When the Al(Sn)-Al(Sn) associate in rutile SnO2 (P42/mnm, tetragonal) (charge 0, spin 1, about C1 symmetry, nucleus: Sn with 6 O at 2.02 to 2.26 Å, 4.86 Å from the atom with the most spin) is calculated with r²SCAN on HSE06 geometries (remark: the isotropic part lacks core polarization), the isotropic ¹¹⁹Sn hyperfine coupling a is 60.9 MHz and the axial ¹¹⁹Sn hyperfine coupling b (A∥ = a + 2b) is 2.36 MHz.